First-principles data

Task: estimate the DFT (PBEsol) result for the (100) surface of MnP-type NiSi (7.6 Å slab).
Answer: surface formation energy 2.43 J m-2

Task: estimate the DFT (PBE) result for the (101) surface of TeO2 [P43212] (8.1 Å film) (remark: doubtful: it includes the strain energy of another functional's geometry).
Answer: surface formation energy 0.24 J m-2

Q: What does r2SCAN meta-GGA give for the (111) surface of CaCl2 [Fm-3m, no. 225] (7.6 Å slab)?
A: The mean nearest-neighbor separation is 2.898 Å, the film thickness t from the outermost nuclear positions is 6.025 Å and the smallest interatomic separation is 2.872 Å.

Task: estimate the r2SCAN meta-GGA result for oxygen-site phosphorus (PO) in IrO2 [Pa-3, no. 205] (dopant: P, 12.5%).
Answer: cell length a 5.030 Å and relative change in volume per atom 7.536 %

Q: What does DFT (PBEsol) give for the (110) surface of MgGeAs2 [I-42d] (10.6 Å film)?
A: The CBM depth below vacuum is 4.35 eV.

Q: What does DFT (PBE) give for neutral antisite antimony on the arsenic sublattice (SbAs) in RuSbAs [Pmn2_1, no. 31] (biaxially strained by -1% in the (010) plane (ordered-cell indices), supercell of 24 atoms, chemical potentials of the pure elements)?
A: The formation energy E_f is 0.46 eV.

Q: What does DFT-LDA give for the (11-20) surface of Ge3SSeTe [P3m1] (7.9 Å film)?
A: The ionization energy is 4.96 eV.

Task: estimate the r2SCAN meta-GGA result for a neutral vacant magnesium site (VMg) in MgPbC2N4 [C2/m, no. 12] (32-atom simulation cell).
Answer: calculated largest energy gap near the Fermi level 1.390 eV and calculated HOMO-LUMO gap 0.000 eV

Task: estimate the rVV10 result for Ge2NBr [Pmn21].
Answer: formation energy per atom -0.19 eV per atom

Task: estimate the DFT (PBE) result for the (110) surface of RhCuAl2 [P4/mmm] (8.4 Å film).
Answer: work function φ 4.66 eV

Q: What does DFT (PBE) give for AlIn3P2As2 [Fmm2]?
A: The highest Gamma-point phonon wavenumber of the calculated cell is 377.4 cm-1 and the ΔH_mix relative to In2PAs (P-4m2) and Al2PAs (P-4m2) is 4.845 meV atom⁻¹.

Task: estimate the PET-MAD-S 1.6 (machine-learned potential) result for Al3GaSb3Bi [Pmm2].
Answer: bulk modulus B 49 GPa